Computed values

[HSE06] Sn2HfF8 (space group C2/m), +1.5% biaxial strain in the (001) plane: computed bandgap = 5.15 eV
[r2SCAN] Au2HgSiS2Se2 (space group Fmm2) (remark: doubtful: the gap is so narrow that the bands may be crossed or inverted): computed bandgap = 0.02 eV
[rSCAN] Sr2NiF6 (space group P-3m1): computed bandgap = 3.36 eV
[HSE06] Cd2 S2 Se1 Sn1 (space group No. 107), +1.5% biaxial strain in the (110) plane: computed bandgap = 0.00 eV